Q: What does HSE06+D3(BJ) give for a Te-on-Br substitution in HfCl2Br2 (space group P2/c, monoclinic) (1 in 12)?
A: The computed largest energy gap near the Fermi level is 1.413 eV, the computed E_gap (HOMO-LUMO) is 1.384 eV, the total spin moment m_s of the cell is 1 μ_B and the highest spin magnetic moment among all atomic sites is 0.601 μ_B.

Q: What does r2SCAN give for the (100) surface of PtSi (space group I4/mcm) (8.2 Å film)?
A: The average nearest-neighbor distance ⟨d_NN⟩ is 2.386 Å, the film thickness t from the outermost nuclear positions is 7.028 Å and the minimum interatomic distance is 2.377 Å.

Q: What does r2SCAN give for Ti3MoSi4 (space group Pmmm, orthorhombic)?
A: The DOS within ~0.4 eV of E_F is 0.568 states/eV per atom.

Q: What does PBEsol give for a (110) film of GdCrO4 (about 10 Å thick, with Se for the outermost O)?
A: The average nearest-neighbor distance ⟨d_NN⟩ is 1.885 Å, the separation of the outermost nuclei along the surface normal is 10.83 Å and the shortest interatomic distance between a substituted site and the remainder of the film is 2.217 Å.

Q: What does PBEsol give for a neutral S vacancy (site 2 of 3) in a sheet of FeNb2S6 (27-atom cell, from the pure elements)?
A: The E_f is 1.99 eV.

Q: What does r2SCAN+SOC give for the (100) face of Lu2Ni2In (space group P4/mbm, tetragonal) (3.6 Å film) (remark: doubtful: it includes the strain energy of another functional's geometry)?
A: The surface energy γ is 1.46 J m⁻².

Q: What does r2SCAN give for CeHg3 (space group P63/mmc)?
A: The DOS within ~0.2 eV of E_F is 1.161 states/eV per atom, the electron spin polarization in an energy window around E_F is 34.92 % and the highest spin magnetic moment among all atomic sites is 1.027 μ_B.

Task: estimate the LAK result for Li3Ba2TaN4 (space group C2/c, monoclinic).
Answer: hole conductivity effective mass (directional harmonic mean) 1.807 m_0

Task: estimate the r2SCAN result for the (10-10) face of GdNiAl (space group P-62m, hexagonal) (11.8 Å film).
Answer: surface energy γ 1.50 J m⁻²

Task: estimate the LDA result for Mg2ZnCoF8 (space group P-1, triclinic).
Answer: highest spin magnetic moment among all atomic sites 2.603 μ_B

Task: estimate the r2SCAN+D3(BJ)-ATM+SOC result for a Zr-on-Y substitution in B2 YIn (1 in 16).
Answer: DOS within ~0.4 eV of E_F 0.569 states/eV per atom

Task: estimate the r2SCAN result for Pb substituting for Li in Cs2LiTlCl6 (space group Fm-3m) (1 in 4) (remark: doubtful).
Answer: substitutional energy 1.95 eV

Q: What does r2SCAN give for the (010) face of Ta2WMo2 (space group Fmm2, orthorhombic) (4.6 Å film)?
A: The DOS within ~0.2 eV of E_F is 1.116 states/eV per atom.

Task: estimate the mTASK result for a neutral vacancy on the Al sublattice in Mn4AlSnC2 (space group P-6m2, hexagonal) (32-atom cell) (remark: not the ground state).
Answer: DOS within ~0.4 eV of E_F 0.397 states/eV per atom, electron spin polarization in an energy window around E_F 6.47 % and highest spin magnetic moment among all atomic sites 3.445 μ_B

Task: estimate the HSE06 result for Ni substituting for Si (6-fold site) in BaSi4O9 (space group P-6c2) (1 in 8).
Answer: substitutional energy 7.17 eV

Task: estimate the r2SCAN result for IrRhZnGa (space group F-43m, cubic).
Answer: heat of formation -0.54 eV atom⁻¹